DFT results

The neutral point defect Vac_O (5-fold site) in Ca₆VO₈ [#139] (periodic cell with 30 atoms) was studied in HSE06 hybrid DFT (remark: doubtful: the average over energy may be far from the value at the Fermi level itself, and can even change the other way), where its density of electronic states g(E) within roughly 0.4 eV on either side of the Fermi level equals 0.065 states/eV per atom.
Within HSE06 hybrid DFT, NbNiCuAl [#216] is found to have a density of electronic states g(E) within roughly 0.2 eV on either side of the Fermi level of 0.385 states/eV per atom and an average Fermi velocity of 5.457 10⁵ m/s.
Within r2SCAN meta-GGA, the neutral point defect V_Pd in Ba₂PtPdGa₆ [#166] (periodic cell with 40 atoms) is found to have an average outward displacement of the defect's nearest neighbors of -0.214 Å and a maximum atomic displacement in the host lattice of 0.218 Å.
Within TASK, a 2D sheet of Hf₂Zr₃Se₁₀ [#12] (1-layer) is found to have a VBM depth below vacuum of 6.03 eV.
The point defect Sn_As (site 1 of 6) in In₅Ga₃As₈ [#25] (substitution level 1/16) was studied in r2SCAN meta-GGA, where its lattice parameter a equals 4.182 Å, its lattice parameter b equals 8.436 Å, its c lattice constant equals 12.10 Å, its average bond length at the dopant site (4 nearest neighbors) equals 2.675 Å and its relative change in volume per atom equals 1.771 %.
Within optB86b-vdW, the neutral point defect Se_Te (site 1 of 2) in La₈Bi₃Te₄Se [#166] (periodic cell with 32 atoms) is found to have a density of electronic states g(E) within roughly 0.4 eV on either side of the Fermi level of 0.628 states/eV per atom.
Within HSE06 hybrid DFT, a (110)-oriented NiO₂F surface [#20] (thickness t = 11.9 Å) (remark: doubtful: it includes the strain energy of another functional's geometry) is found to have a surface formation energy of -2.17 J m⁻².
Within DFT (PBEsol), the neutral point defect V_Ga (site 2 of 3) in Ga₆PAs₅ [#115] (periodic cell with 24 atoms) is found to have a calculated largest eigenvalue gap in the neighborhood of the Fermi level of 0.502 eV and a calculated E_LUMO − E_HOMO of 0.000 eV.